Simulation summary

* Cs<sub>2</sub>CrUO<sub>6</sub>(IO<sub>3</sub>)<sub>2</sub> [P2<sub>1</sub>/c]: r2SCAN meta-GGA enthalpy of formation -1.72 eV per atom
* Pd<sub>2</sub>CuAl<sub>4</sub> [P4/mmm]: r2SCAN meta-GGA enthalpy of formation -0.60 eV per atom
* Cu<sub>5</sub>AuZnGa<sub>2</sub> [Cmc2<sub>1</sub>]: r2SCAN meta-GGA enthalpy of formation -0.06 eV per atom
* Ti<sub>3</sub>MoGa<sub>2</sub> [P4/mmm]: r2SCAN meta-GGA enthalpy of formation -0.43 eV per atom
* NdHg<sub>2</sub> [P6/mmm]: r2SCAN meta-GGA enthalpy of formation -0.54 eV per atom
* RaFe2(PO4)2 [P-1]: r²SCAN+U enthalpy of formation -2.52 eV per atom
* TlIrF<sub>6</sub> [R-3]: r2SCAN meta-GGA enthalpy of formation -1.84 eV per atom
* FeRu5Al4 [P4/mmm]: r2SCAN meta-GGA enthalpy of formation -0.57 eV per atom